First-principles data

Calculations on interstitial N at the coincidence interface of Al-terminated θ-CuAl2(001) with Ti(0001) (one solute atom per 1.08 nm², matched at 3:15 surface cells, rotated by 15°, Ti strained by 0.1% and -3.6%) with r²SCAN (remark: not checked against measurements; an idealized interface, with no sites tried inside the Ti; the partner has distorted; the host has moments that may be an artifact; the interface was relaxed in a higher electronic state; may not be fully relaxed; the conductor would break within itself first) yield a free-surface segregation energy (interstitial, bulk CuAl$_2$ reference, solute on the CuAl$_2$ fracture face, negative = binding) of -0.13 eV.
Calculations on interstitial O at the coincidence interface of Al-terminated θ-CuAl2(001) with TiN(001) (one solute atom per 0.72 nm², matched at 1:4 surface cells, rotated by 0°, TiN strained by 0.3% and 0.3%) with r²SCAN (remark: not checked against measurements; an idealized interface, with no sites tried inside the TiN) yield an energy to move a solute from an interstitial site in bulk CuAl$_2$ to the TiN fracture surface (negative if bound) of 0.77 eV.
With r²SCAN, we obtain for interstitial B at the metastable form of the coincidence interface of Al-terminated θ-CuAl2(001) with N-terminated WC-type TaN(0001) (one solute atom per 1.08 nm², matched at 3:15 surface cells, rotated by 15°, TaN strained by 0.1% and -3.7%) (remark: not checked against measurements; an idealized interface, with no sites tried inside the TaN; the clean interface may be only metastable; a lower structure may exist; the fracture surfaces are metastable; the conductor would break within itself first) an energy to move a solute from an interstitial site in bulk CuAl$_2$ to the TaN fracture surface (negative if bound) of -2.96 eV.